Computed values

* Pd4Te3SeCl8 (Cm): SOGGA11-X calculated smallest direct gap 3.126 eV
* cadmium telluride (Pnma): HSE06+D3(BJ) calculated smallest direct gap 1.766 eV; vs experiment: CdTe (cubic, F-43m): band gap 1.44 eV (direct)
* Sr2LuSbO6 (C2/m): revTPSS calculated smallest direct gap 3.886 eV
* PbMoO4 (I41/a), at 16 GPa: DSH calculated smallest direct gap 3.099 eV